First-principles data

formula	symmetry	system	theory	remark	result
NH3 adsorbed on bare TiC(100)	-	coverage 0.82 per nm², intact	RPBE	the same calculation in r2SCAN+rVV10 missed its lab check	binding energy to the surface (negative if bound) -0.45 eV
amorphous InGaZnO4 of low density (5.24 g/cm³)	-	O atom (bonded to 1 In, 1 Ga and 1 Zn; 3.12 Å from the defect) at interstitial H (charge -1; as H on metal; nearest metals Ga at 1.6 Å, Ga at 2.5 Å, In at 2.7 Å, Ga at 3.2 Å and Ga at 3.8 Å)	LAK on r2SCAN geometries	such values missed their lab check; a learned potential made the glass; usually not the lowest form at this charge	¹⁷O NMR quadrupolar coupling parameter C_Q 4.06 MHz
β-Si3N4(0001) (6.0 NH2/nm², 6.0 NH/nm²) after F substitution of 4.0 NH2/nm²	-	1.50 nm² surface cell	r2SCAN+rVV10	from a provisional projection	mean ICOHP per F–Si bond, added F with 1 Si neighbours -8.66 eV; average F–Si ICOBI of added F atoms coordinated to 1 Si 0.64
SiC-capped fcc Ir(100) with a thin, melt-quenched cap	-	layer areal density 44 atoms/nm², average of 2 samples, 118 Å² in-plane cell	LAK + Boltzmann transport	the same calculation in r2SCAN missed its lab check; a learned potential made the layer	degree of diffuse electron scattering, 1 - p (0 when purely specular) 0.713; Δρ·d per surface, thick-film limit 5.35 μΩ cm nm
perovskite PbTiO3	-	(001) film at +3% biaxial strain, space group Amm2	DFT (LDA)	not checked against measurements; functionals give different space groups	strain energy E_strain relative to the zero-stress cell 63.2 meV per formula unit; average in-plane normal stress (positive in tension) 4.3 GPa
otherwise H-covered Si(001)-2×1	-	band of the symmetric Ge-H stretch of GeH3 bonded to Si (2 modes per cell) at the reacting site after the step Ge2H6(g) → GeH3* + GeH3* (at the two atoms of one dimer (bare Si and bare Si)), 2.4 nm² cell	r2SCAN+rVV10	the product may have lower forms	mean length of the bonds involved in the stretch 1.530 Å; bond-parallel Cartesian force constant k_∥ between the two bonded atoms 15.6 eV/Å²
reaction CoO(iPr-amd)* → Co(iPr-amd)* + O* on Co(0001)	-	iPr-amd: N,N'-diisopropylacetamidinate	RPBE//rev-vdW-DF2	this method puts whole depositions too far uphill	reaction energy at infinite separation of the adsorbed species 0.15 eV
amorphous mixed oxide of indium, gallium and zinc in the atomic proportions 3:2:1	-	O atom (bonded to 3 In; to 4 In without the defect; 2.91 Å from the defect) at interstitial H (charge -1; as a hydroxyl; nearest metals Ga at 2.3 Å, Zn at 2.5 Å, Ga at 2.6 Å, In at 2.8 Å and In at 2.8 Å)	LAK on r2SCAN geometries	such values missed their lab check; a learned potential made the glass; metals trap two of the electrons, and in HSE06 such forms are almost never as stable as charge +1; includes a lasting rearrangement of the glass	¹⁷O NMR quadrupolar coupling parameter C_Q 4.84 MHz
wurtzite-structure AlN with 4.17% of its cation sites occupied by Y	-	relaxed lattice parameters and positions (zero stress), one Al46Y2N48 SQS, no configurational averaging	r2SCAN+rVV10	-	volume per cation 21.26 Å³; axial ratio c/a 1.597; ⟨u⟩ 0.3825
clean Ru(0001) surface	-	band of the symmetric Ru-O stretch of OH bonded to three Ru (mixed with the skeletal bend at Ru bonded to O and 9 Ru; one mode per cell) at the reacting site after the step H2O → OH* + H* (H2O dissociates at a bond to H), cell area 1.0 nm²	DFT-PBEsol	the product may have lower forms	mean length of the bonds involved in the stretch 2.154 Å
Cl⁺ elimination from HfF2Cl2⁺ in vacuum to yield HfF2Cl	-	-	ωB97M-V//ωB97X-D3(BJ)	not checked against measurements	dissociation energy D_0 6.71 eV
gas-phase dissociation SiMe2(NCO)⁻ → SiMe(NCO)⁻ + CH3	-	-	ωB97M-V//ωB97X-D3(BJ)	not checked against measurements	dissociation energy D_0 3.14 eV
the gas-phase dissociative electron attachment e⁻ + TaCl5(NMe3) → TaCl4(NMe3) + Cl⁻	-	-	PBE0-D3(BJ)//ωB97X-D3(BJ)	not checked against measurements	0 K thermochemical threshold energy -0.03 eV
wurtzite-structure ZnO with 66.7% of its cation sites occupied by Mg	-	zero stress, single Mg32Zn16O48 SQS, monodomain state	DFT-HSE06	the same calculation in r2SCAN+rVV10 missed its lab check	piezoelectric modulus d33 17.2 pm/V; piezoelectric modulus d31 -7.3 pm/V; piezoelectric modulus d15 -7.6 pm/V; effective piezoelectric coefficient d33,f of a clamped film along c 8.97 pm/V
amorphous SiO2 with 4.1 OH per nm²	-	etch step (*O)SiF3 + CH3F(g) → *OCH3 + SiF4(g) (CH3F breaking the last Si-O back bond; once the site has reacted with 2 HF), at the Si that starts bonded to F at 1.56, F at 1.57, F at 1.57 and O at 1.60 Å, whose 1.60 Å bond breaks, 1.45 nm² cell	HSE06-D3(BJ)//r2SCAN+rVV10	one patch of a glass that a learned potential made; one site of one small amorphous model; the surface is metastable, as it has a lower form	vacuum-referenced energy of the slab's lowest unoccupied state after reaction and desorption of any volatile product -1.34 eV
Si0.5Ge0.5(100)-(2×1), with one Cl on each dimer atom	-	etch step Cl2(g) → Cl (on the site's neighbour Ge and the site's own Ge) + Cl (on the site's own Ge), with the surface's Ge-Ge parted (the first reaction of Cl2 near the Ge-Si back bond of (*Ge)(*Si)GeCl2; once the site has reacted with 1 Cl2), at a site with one Ge that starts bonded to Cl at 2.18, Cl at 2.27, Si at 2.44 and Ge at 2.52 Å, 1.22 nm² cell	r2SCAN+rVV10	includes the strain of a crowded layer; one random arrangement of the alloy; so low a frequency is only rough	lower limit for the imaginary reaction-coordinate frequency of the activated complex 36 cm⁻¹
wurtzite AlN with Sc on 25% of the cation sites, with the dopants filling whole columns along c	-	stress-free, Al36Sc12N48 cell, uniform polarization reversal through the layered hexagonal structure	DFT-r2SCAN	the same calculation in r2SCAN+rVV10 missed its lab check; real films switch at far lower fields	intrinsic coercive field from the maximum slope of the switching path, forward 21.5 MV/cm; intrinsic coercive field for backward switching, from the steepest slope of the energy path 21.2 MV/cm
amorphous mixed oxide of indium, gallium and zinc in the atomic proportions 1:2:1	-	O atom (bonded to 1 In and 2 Ga; 2.48 Å from the defect) at an O vacancy holding one H (charge -1; as H on metal; the missing O was bonded to 1 In, 1 Ga and 1 Zn; nearest metals Ga at 1.7 Å, In at 2.1 Å, Zn at 2.5 Å, Ga at 2.9 Å and Ga at 3.1 Å)	DFT-r2SCAN	not checked against measurements; a learned potential made the glass; it may ionize in a larger cell; metals trap two of the electrons, and in HSE06 such forms are almost never as stable as charge +1; without the cell's charged background, about 0.2 eV higher per unit of positive charge; with the core hole its sign may differ	initial-state O 1s core-level shift (CLS) from the mean O binding energy in the defect-free film -0.23 eV; initial-state ΔBE(O 1s) vs. the same atom without the defect -0.14 eV
surface reaction CuO(Me-amd)(ads) → CuO(ads) + Me-amd(ads) on Cu(111)	-	Me-amd: N,N'-dimethylacetamidinate	harmonic transition-state theory on RPBE//rev-vdW-DF2	-	log10(k_f/s⁻¹) at 200 °C 3.9; log10(k_f/s⁻¹) at 300 °C 5.4; log10(k_f/s⁻¹) at 400 °C 6.5; log₁₀(k_−1/s⁻¹), reverse step, per site with θ = 1 for each reacting adsorbate, T = 300 °C 10.5
GaSb (gallium antimonide)	F-43m	magnesium on a gallium site at an antiphase domain boundary lying on (110), q = -1	r2SCAN (VASP)	not checked against measurements	segregation energy at the site closest to the fault plane (negative = bound) 0.466 eV; minimum segregation energy among sites near the fault, negative if attractive -0.030 eV
individual rhodium atom on a bare (0001)-oriented alpha-Al2O3 substrate	-	-	DFT-PBEsol	the same calculation in r2SCAN+rVV10 missed its lab check on metal adatoms	E_b of the adatom relative to the free atom (negative = bound) -2.472 eV
gaseous Si(CF3)F2	-	name: difluoro(trifluoromethyl)silicon	binary-encounter-Bethe (BEB) theory on Hartree-Fock orbitals with an ωB97M-V threshold	not checked against measurements	total cross section for ionization by electron impact at 12 eV 0.128 Å²; total cross section for ionization by electron impact at 15 eV 0.317 Å²; total cross section for ionization by electron impact at 20 eV 0.849 Å²; total cross section for ionization by electron impact at 30 eV 3.21 Å²; total cross section for ionization by electron impact at 50 eV 6.12 Å²; total cross section for ionization by electron impact at 70 eV 7.44 Å²
rutile TiO2 supercell (8 formula units) containing 1 oxygen vacancy and 2 Sc substituting for Ti	-	single-domain (110) film held at 0% biaxial strain, 0 K, fixed cell, most favorable configuration found, Imm2 (No. 44), ideal rutile coordinate system with a ≤ b	DFT (LDA)	the same calculation in r2SCAN+rVV10 missed its lab check; for one orientation of the dopants; r2SCAN+rVV10 missed a lab check of how strain shifts anatase's soft mode; undoped rutile TiO2 comes out much too soft	electric-field-induced polarisation at 1 MV/cm along the softer of the two film-normal directions 1.82 μC/cm2; out-of-plane energy storage density at 1 MV/cm (softer polarity) 0.92 J/cm³
the reaction RuCl2(CO)3* + SiCl3* → RuCl(CO)3* + SiCl4* on Ru/Si-terminated CsCl-type RuSi(110)	-	-	optB88-vdW//rev-vdW-DF2	this method puts whole depositions too far uphill	reaction energy at infinite separation of the adsorbed species 0.83 eV
gas-phase reaction AsH2(OMe) → AsH + MeOH	-	-	ωB97M-V//PBE0-D3(BJ)	not checked against measurements	reaction enthalpy at 298 K 132.5 kJ/mol; Gibbs free energy of reaction at 298 K and 1 bar 88 kJ/mol; Gibbs free energy of reaction at 500 K and 1 bar 57 kJ/mol; Gibbs free energy of reaction at 700 K and 1 bar 27 kJ/mol
aqueous [SiO(C2H3NO2)(OH)2]²⁻	-	tetrahedral, singlet, ligand bound by 1 O on N; ligand, in any protonation state: acetohydroxamate	B3LYP-D4/C-PCM with no outer waters	-	max. harmonic vib. freq. 3820 cm⁻¹
180° polarization domain wall on the (010) plane of orthorhombic ZrO2 (space group No. 29, Pca2_1)	-	with the tetragonal pattern reversed and the polar layers in register, which is locally Pbca, strained across the polar axis by -3% along a and 0% along b	r2SCAN+rVV10	not checked against measurements	calculated band gap (of a single domain, on the supercell's k-mesh) 4.43 eV; calculated band gap (with the walls, on the supercell's k-mesh) 4.34 eV; valence band maximum relative to that of a single domain -0.01 eV; conduction band minimum relative to that of a single domain -0.10 eV
Cl-substituted bixbyite In2O3(111) (initially bare, 0.6 O nm⁻² replaced, 2 Cl for each)	-	1.78 nm² surface cell	r2SCAN+rVV10	-	E_v of the slab relative to E_vac -6.74 eV; conduction band edge position of the slab vs. vacuum -5.29 eV
bulk solid phase of CoCl2	R-3m	etch reaction CoCl2(s) + CH3OH(g) → CoCl(OCH3)(g) + HCl(g)	r2SCAN+rVV10	-	overall reaction energy per atom removed 2.93 eV
CsCl-type PdIn	-	-	r2SCAN with spin–orbit coupling	not checked against measurements	Fermi surface area (both spin channels included) 33.8 Å⁻²; average carrier speed at the Fermi level 11.8 ×10⁵ m/s; density of states at the Fermi level 0.308 states/(eV atom)
the third intermediate in the aqueous cleavage of the Si-O bond of Si(OSiH3)2(OH)-OSiH3 (a cluster model of SiO2) by water	-	3 further explicit waters, in pure water, associative path; at this point: adduct	ωB97M-V/SMD//B3LYP-D4	-	Si(central)–O(leaving) Wiberg index 0.32; q_IAO(central Si) 1.88 e; leaving O atom charge (IAO) -0.85 e
0.5 ML O(3-fold hollow)/Mo(110)-(2×1)	-	C atom (bonded to 3 H and S) of intact adsorbed MeSH, coverage = 0.89/nm2	PBEsol ΔSCF on r2SCAN+rVV10 geometries	its lab check passed, but had no case like this; at best metastable, as a reacted form is lower	binding energy of the C 1s photoemission line (zero at the Fermi level, calibrated using one measured line) 285.15 eV